DFT results

When CuNiV<sub>4</sub>O<sub>12</sub> (C2, monoclinic) (temp. 300 K) is calculated with r2SCAN+U, the phonon frequency at 50% of cumulative κ<sub>lat</sub> (grain size 100 nm) is 68 cm-1 and the phonon frequency at 90% of cumulative κ<sub>lat</sub> (grain size 100 nm) is 411 cm-1.
When Ho<sub>2</sub>O<sub>2</sub>S (holmium oxysulfide) (P-3m1, trigonal) (temp. 600 K) is calculated with r2SCAN, the phonon frequency at 50% of cumulative κ<sub>lat</sub> (grain size 100 nm) is 87 cm-1 and the phonon frequency at 90% of cumulative κ<sub>lat</sub> (grain size 100 nm) is 181 cm-1.